{"formula": "AlSb", "sg": "I-4m2", "case": "(100)-oriented surface, 10.9 Å film", "xc": "GGA-PBEsol", "⟨dNN⟩ [Å]": 2.820, "geometric slab thickness excluding atomic radii [Å]": 8.791, "shortest interatomic distance d_min [Å]": 2.805}
{"formula": "Ti5SiN8", "sg": "I-4", "case": "Ga at the Ti position (site 1 of 2), 1 in 10", "xc": "GGA-PBE", "remark": "doubtful: the moment doesn't fit the electron count, so bands are partly filled on this k-mesh", "net magnetic moment of the simulation cell (spin only) [μB]": 0.698, "largest local spin magnetic moment μ_spin [μB]": 0.042}
{"formula": "NaCl-type ScP", "case": "(110)-oriented surface, 9.3 Å film", "xc": "r2SCAN meta-GGA", "near-Fermi-level density of states (DOS, window half-width ≈ 0.2 eV) [states/eV per atom]": 0.296}
{"formula": "TiTa3Al2C2", "sg": "P3m1", "case": "neutral Ti monovacancy, 32-atom cell", "xc": "vdW-DF-C09", "near-Fermi-level density of states (DOS, window half-width ≈ 0.4 eV) [states/eV per atom]": 0.337}